Computed values

formula	symmetry	theory	formation energy from the elements [eV atom⁻¹]
copper manganese arsenide (MnCuAs)	P4/nmm	r2SCAN	-0.2
Ga2TiO2	P2/m	r2SCAN	-1.9
CuI$_{5}$P	P3	HSE06+D3	-0.1
Ag2AlSn3Ge3	Pmma	r2SCAN	0.0